Simulation summary

r²SCAN+rVV10 run on a-SiO₂ with a surface OH coverage of 4.1 per nm², (cyclopentadienyl)trimethoxohafnium adsorbed on a full inhibitor layer of acetic acid (bound by AcOH + OH* → C2H3O2* + H2O; 3.4 per nm²), slab cell with a surface area of 1.45 nm² (remark: one patch of a glass that a learned potential made; the slab has a lower form) finished: minimum Hf(molecule)–O(inhibitor) distance = 2.47 Å, height of the precursor's Hf relative to the undisturbed layer's topmost non-H atom = 0.1 Å, sum of the Bader net atomic charges over the adsorbed molecule = 0.02 e